DFT results

Q: What does HSE06+D3 give for Nd4InSbS9 [P43212]?
A: The heat of formation is -1.81 eV atom⁻¹.

Task: estimate the DFT-r2SCAN result for calcite-type zinc carbonate.
Answer: unit-cell parameter a 4.652 Å and length of lattice vector c 14.968 Å
Experiment gives ZnCO3 (R-3c) a = 4.652, c = 15.025 Å (calcite type).